gas-phase ligand-exchange reaction ReCl5 + SiH2Cl2 → ReHCl4 + SiHCl3 | ωB97X-D3(BJ) | d(Re–H) of the new bond in the first product 1.63 Å | MBO of the newly formed Re–H bond in product 1 0.94 | first product's Hirshfeld charge on rhenium 0.43 e | interatomic distance R(Si-Cl) of the newly created bond in the second product 2.03 Å | Mayer bond order between the newly bonded Si and Cl atoms in the second product 1.22 | Hirshfeld charge on Si in the second product 0.35 e